compound  symmetry  system  method  remark  result  experiment
Pb$_{2}$O$_{3}$  P2$_{1}$/c  neutral Pb-site vacancy (VPb), site 4e at 0.39 0.74 0.85, Pb-rich  DFT (r2SCAN)  -  Δμ$_{tot}$ 0.0 μB  -
ferroelectric orthorhombic HfO$_{2}$  -  Sc substitutional on Hf next to a Mg substitutional on Hf (ScHf–MgHf)  PBE0  the host may rearrange around Mg_Hf(+1)  association energy (energy cost of separating the pair) for (Mg$_{\mathrm{Hf}}$-Sc$_{\mathrm{Hf}}$)$^{0}$ from Mg$_{\mathrm{Hf}}^{+1}$ + Sc$_{\mathrm{Hf}}^{-1}$ 0.94 eV  -
ScInB$_{2}$O$_{6}$  R-3  interstitial O (O$_{\mathrm{i}}$), in the growth that favours it most  r2SCAN with HSE06 band edges  -  ΔE$_{f}$(q = +2) with the Fermi energy at the VBM 2.46 eV; ΔE$_{f}$(q = +1) with the Fermi energy at the VBM 2.67 eV; ΔE$_{f}$(q = 0) with the Fermi energy at the VBM 3.62 eV; ΔE$_{f}$(q = -1) with the Fermi energy at the VBM 6.39 eV; ΔE$_{f}$(q = -2) with the Fermi energy at the VBM 8.93 eV  -
triclinic CaSi$_{2}$O$_{5}$  -  neutral O-site vacancy (VO), site 2i at 0.07 0.2 0.39, O-rich  DFT (r2SCAN)  -  E$_{f}$ 5.94 eV  -
MoBaO$_{4}$ (010) surface  C2/m  a half layer of O termination above Ba, Mo (out of MoO$_{2}$), 2 O (out of MoO$_{2}$), a half layer of O and Ba$_{2}$Mo$_{2}$O$_{4}$  DFT (r2SCAN)  -  calculated E$_{g}$(surface) 4.29 eV  -
AlSr$_{3}$P$_{3}$  Cmce  La substitutional on Sr (LaSr), site 16g at 0.18 0.18 0.87, in the growth that favours it most  r2SCAN+rVV10 with HSE06 band edges  -  defect formation energy at mid-gap 0.08 eV  -
open-framework Si (Si24)  -  B on a lattice site (BSi), site 8f at 0 0.03 0.09  hybrid DFT (HSE06)  -  (0/−1) acceptor level above the valence band 0.03 eV; (0/−1) acceptor level below the conduction band 1.00 eV  Si (Fd-3m): defect level above the valence band = 0.045 eV (for B, acceptor, -/0); Si (diamond, Fd-3m): defect level above the valence band = 0.045 eV (for B, acceptor)
TaIn$_{2}$KCl$_{8}$  P-1  -  r2SCAN+rVV10  -  closest Ta–Cl contact distance 2.33 Å; closest In–Cl contact distance 2.75 Å; closest K–Cl contact distance 3.11 Å  -
CaZn2Si2  I4/mmm  neutral Ca vacancy, Ca-rich  DFT (r2SCAN)  -  E$_{f}$ 2.24 eV  -
BaB$_{2}$Se$_{4}$  Cccm  Se-site vacancy (VSe), site 8k at 0.25 0.25 0.14, in the growth that favours it most  r2SCAN+rVV10 with HSE06 band edges  further charges may be stable  defect formation energy at mid-gap 3.08 eV  -
PdSrSi (100) surface  P2$_{1}$3  Si termination above Sr  DFT (r2SCAN)  -  E$_{surf}$ 1.17 J/m^2  -
Pt$_{3}$Co$_{8}$ (31-2) surface  C2/m  Pt3Co8 termination above Pt3Co8  DFT (r2SCAN)  -  E$_{surf}$ 1.93 J/m^2  -
tetragonal perovskite TiBaO$_{3}$  -  Nb substitutional on Ti (NbTi)  DD-RSH-CAM  further charges may be stable; By its imaginary polar vibration the perfect crystal would distort at 0 K, and these numbers are for the undistorted form  emission FWHM at room temperature for hole capture in charge state 0 0.73 eV  -
monoclinic Ga$_{2}$O$_{3}$  -  O-site vacancy next to an In substitutional on Ga (VO–InGa)  PBE0  -  (+2/0) transition level above the valence band 2.98 eV  -
WLa$_{6}$O$_{12}$  R-3  Gd substitutional on La (GdLa)  r2SCAN with HSE06 band edges  further charges may be stable  number of unpaired non-4f electrons (q = +2) 0.00; number of unpaired non-4f electrons (q = +1) 1; number of unpaired non-4f electrons (q = 0) 0.00  -
MgAlO(PO4)  P21/c  (010) surface, ending in O over O and AlO, from the bulk band edges  DFT (r2SCAN)  -  ionization potential (IP) 8.45 eV  -